DFT results

Formula; Symmetry; Method; Result
CuSrCs2Cl6; I4/mmm, tetragonal; r2SCAN+rVV10; "electron density of states mass 12 m_e; effective density of conduction states at 300 K 9.8e+20 per cm³; distance to the next conduction band of its spin 4.13 eV; hole mass 8.3 m_e; hole density of states mass 10 m_e; effective density of valence states at 300 K 8.1e+20 per cm³"
Ag2BeCl4; I-42m; r2SCAN+rVV10; "electron density of states mass 0.41 m_e; effective density of conduction states at 300 K 6.5e+18 per cm³; distance to the next conduction band 2.39 eV; hole mass 2.7 m_e; hole density of states mass 7.0 m_e; effective density of valence states at 300 K 4.6e+20 per cm³"
C16H16BLiO20; I-4, tetragonal; r2SCAN+rVV10; "electron density of states mass 22 m_e; effective density of conduction states at 300 K 2.6e+21 per cm³; distance to the next conduction band 0.00 eV; hole mass 48 m_e; hole density of states mass 19 m_e; effective density of valence states at 300 K 2.1e+21 per cm³"
CoY5Te4; I4/m, tetragonal; r2SCAN+rVV10; "electron density of states mass 2.2 m_e; effective density of conduction states at 300 K 8.3e+19 per cm³; distance to the next conduction band of its spin 0.13 eV; hole mass 2.4 m_e; hole density of states mass 4.6 m_e; effective density of valence states at 300 K 2.5e+20 per cm³"